monoclinic As<sub>2</sub>B<sub>4</sub>PSb (Cm), S atom occupying an As lattice site (SAs) (site 1 of 2), sublattice concentration 1/12
functional: DFT-HSE06
calculated widest gap near the Fermi level: 1.277 eV
calculated gap between filled and empty levels: 0.000 eV

monoclinic AsS<sub>2</sub>Sb<sub>2</sub> (C2/m), Ru atom occupying a S lattice site (RuS) (3-fold site), sublattice concentration 1/12
functional: r2SCANh+SOC
calculated widest gap near the Fermi level: 0.590 eV
calculated gap between filled and empty levels: 0.590 eV

monoclinic Ba<sub>2</sub>O<sub>4</sub>Si (P2<sub>1</sub>/m), Ge atom occupying a Si lattice site (GeSi), sublattice concentration 1/8
functional: DFT (LDA)
calculated widest gap near the Fermi level: 4.155 eV
calculated gap between filled and empty levels: 4.155 eV

monoclinic Cl<sub>6</sub>MgV<sub>2</sub> (C2/m), neutral vacancy on the Cl sublattice (v<sub>Cl</sub>) (next to 2 Mg and 1 V), supercell of 27 atoms
functional: HSE06+D3(BJ)
remark: not the ground state
calculated widest gap near the Fermi level: 1.924 eV
calculated gap between filled and empty levels: 1.924 eV
net spin moment of the cell: 19 μB
largest spin moment on one atom: 2.831 μB